With DFT-PBEsol, we obtain for MgSc2Ga (space group P4/mmm) a bulk elastic modulus of 67 GPa. Calculations on Zr3PdPtNiAl3 (space group P-6) with DFT-PBEsol yield a bulk elastic modulus of 155 GPa. Calculations on Ti2In (space group P63/mmc) with DFT-HSE06 yield a bulk elastic modulus of 119 GPa. Calculations on LaRhSn3 (space group I4mm) with DFT-PBEsol yield a bulk elastic modulus of 85 GPa.